Computed values

We ran rev-vdW-DF2 on N2O on Cl/Ru(0001) at an Cl precoverage of 5.9 atoms/nm² (1.02 nm² cell) and found that its nearest surface Ru distance from adsorbate N is 2.02 angstrom, its nitrogen–nitrogen bond length in the adsorbate is 1.14 angstrom and its d_N–O of the adsorbed species is 1.19 angstrom.